Crystal  System  Functional  Remark  70 eV total electron ionisation (EI) cross-section [Å²]  100 eV total electron ionisation (EI) cross-section [Å²]  200 eV total electron ionisation (EI) cross-section [Å²]  500 eV total electron ionisation (EI) cross-section [Å²]  1000 eV total electron ionisation (EI) cross-section [Å²]
gaseous Ta(NEt)F3  name: (ethylimido)trifluorotantalum  binary-encounter-Bethe (BEB) theory on Hartree-Fock orbitals with an ωB97M-V threshold  not checked against measurements; Hartree-Fock's electronic state may differ from DFT's  13.0  13.3  11.4  7.18  4.48
gaseous GaMe2(SiMe3)  name: dimethyl(trimethylsilyl)gallium  binary-encounter-Bethe (BEB) theory on Hartree-Fock orbitals with an ωB97M-V threshold  not checked against measurements  21.4  20.6  16.1  9.48  5.79
gaseous B(OH)2  name: dihydroxoboron  binary-encounter-Bethe (BEB) theory on Hartree-Fock orbitals with an ωB97M-V threshold  not checked against measurements  5.08  5.17  4.38  2.72  1.69
gaseous TeHF  name: fluorohydridotellurium  binary-encounter-Bethe (BEB) theory on Hartree-Fock orbitals with an ωB97M-V threshold  not checked against measurements  5.91  5.67  4.46  2.62  1.59
gaseous PdI2  name: palladium diiodide  binary-encounter-Bethe (BEB) theory on Hartree-Fock orbitals with an ωB97M-V threshold  not checked against measurements; Hartree-Fock's electronic state may differ from DFT's  15.1  14.2  10.9  6.31  3.80
gaseous GeCl2I  name: dichloroiodogermyl radical  binary-encounter-Bethe (BEB) theory on Hartree-Fock orbitals with an ωB97M-V threshold  not checked against measurements  14.0  13.1  9.78  5.47  3.24
gaseous Ni(acac)2  name: bis(acetylacetonato)nickel  binary-encounter-Bethe (BEB) theory on Hartree-Fock orbitals with an ωB97M-V threshold  not checked against measurements; its ionization threshold is unsure; Hartree-Fock's electronic state may differ from DFT's; a ground state's spin is unsure; spin-contaminated  28.5  29.0  24.6  15.3  9.55
gaseous SiCl(NCO)  name: chloro(isocyanato)silicon  binary-encounter-Bethe (BEB) theory on Hartree-Fock orbitals with an ωB97M-V threshold  not checked against measurements  9.83  9.65  7.75  4.59  2.79
gaseous Ir(SiH3)(CO)3  name: tricarbonyl(silyl)iridium  binary-encounter-Bethe (BEB) theory on Hartree-Fock orbitals with an ωB97M-V threshold  not checked against measurements; Hartree-Fock's electronic state may differ from DFT's  17.1  17.0  14.0  8.47  5.21
gaseous SiMe2F(NHSiMe3)  name: fluorodimethyl(trimethylsilylamino)silane  binary-encounter-Bethe (BEB) theory on Hartree-Fock orbitals with an ωB97M-V threshold  not checked against measurements  22.7  22.2  17.8  10.4  6.34
gaseous CHFI  name: fluoroiodomethyl radical  binary-encounter-Bethe (BEB) theory on Hartree-Fock orbitals with an ωB97M-V threshold  not checked against measurements  7.83  7.53  5.92  3.48  2.11
gaseous GaMe2(GeH3)  name: (germyl)dimethylgallium  binary-encounter-Bethe (BEB) theory on Hartree-Fock orbitals with an ωB97M-V threshold  not checked against measurements  13.7  13.1  10.1  5.97  3.66
gaseous APTES  name: (3-aminopropyl)triethoxysilane  binary-encounter-Bethe (BEB) theory on Hartree-Fock orbitals with an ωB97M-V threshold  not checked against measurements  32.1  31.9  26.0  15.5  9.46
gaseous CrO2(NH2)2  name: diamidodioxochromium  binary-encounter-Bethe (BEB) theory on Hartree-Fock orbitals with an ωB97M-V threshold  not checked against measurements; its ionization threshold is unsure; Hartree-Fock's electronic state may differ from DFT's; a structure keeps a stray imaginary mode  10.0  10.3  8.86  5.58  3.48
gaseous GaMe3(SMe2)  name: (dimethyl sulfide)trimethylgallium  binary-encounter-Bethe (BEB) theory on Hartree-Fock orbitals with an ωB97M-V threshold  not checked against measurements  21.7  21.0  16.5  9.76  5.97
gaseous GeHFCl  name: chlorofluorogermyl radical  binary-encounter-Bethe (BEB) theory on Hartree-Fock orbitals with an ωB97M-V threshold  not checked against measurements  7.18  7.04  5.65  3.35  2.04
gaseous RuF2(NH2)  name: amidodifluororuthenium  binary-encounter-Bethe (BEB) theory on Hartree-Fock orbitals with an ωB97M-V threshold  not checked against measurements; Hartree-Fock's electronic state may differ from DFT's; a ground state's spin is unsure  8.30  8.68  7.70  4.96  3.13
gaseous Sb(CF3)2  name: bis(trifluoromethyl)antimony  binary-encounter-Bethe (BEB) theory on Hartree-Fock orbitals with an ωB97M-V threshold  not checked against measurements  11.0  11.6  10.5  6.86  4.36
gaseous SiHFBr  name: bromofluorosilyl radical  binary-encounter-Bethe (BEB) theory on Hartree-Fock orbitals with an ωB97M-V threshold  not checked against measurements  7.87  7.57  5.94  3.47  2.10
gaseous SeCl2  name: selenium dichloride  binary-encounter-Bethe (BEB) theory on Hartree-Fock orbitals with an ωB97M-V threshold  not checked against measurements  10.0  9.53  7.26  4.11  2.45
gaseous Ge(OH)(Me-amd)  name: (N,N'-dimethylacetamidinato)(hydroxo)germanium  binary-encounter-Bethe (BEB) theory on Hartree-Fock orbitals with an ωB97M-V threshold  not checked against measurements  18.6  18.3  14.6  8.66  5.27
gaseous CdS  name: cadmium monosulfide  binary-encounter-Bethe (BEB) theory on Hartree-Fock orbitals with an ωB97M-V threshold  not checked against measurements  9.79  9.09  6.94  4.05  2.47
gaseous InEt2Cl  name: chlorodiethylindium  binary-encounter-Bethe (BEB) theory on Hartree-Fock orbitals with an ωB97M-V threshold  not checked against measurements  18.3  17.8  14.2  8.41  5.13
gaseous WClBr  name: bromochlorotungsten  binary-encounter-Bethe (BEB) theory on Hartree-Fock orbitals with an ωB97M-V threshold  not checked against measurements; Hartree-Fock's electronic state may differ from DFT's; a ground state's spin is unsure  12.1  11.5  8.82  5.06  3.03